Pd6Mg5Sc [P2/m, monoclinic] | r2SCAN meta-GGA | plasma frequency 5.74 eV | rms Fermi velocity 6.99 ×10⁵ m/s | resistivity times mean free path 11.0 ×10⁻¹⁶ Ω m² | lowest plasma frequency 5.01 eV | highest plasma frequency 6.11 eV | resistivity times mean free path along best axis 9.83 ×10⁻¹⁶ Ω m²